Calculated properties

Formula, Symmetry, System, Theory, ML-potential V_Co hopping barrier E_mig for the easiest percolating pathway [eV]
NbCoAl, P4₁22, "ion: Co, by: vacancy, directions: 1", a learned potential (on structures that it relaxed and DFT didn't), 0.84